Calculated properties

formula; case; method; distance from O to its farthest first-shell neighbor [Å]; lattice strain perpendicular to the (100) planes [%]
ramsdellite TiO2; ε_biax = -1% in the (100) plane; hybrid DFT (HSE06); 2.072; 0.842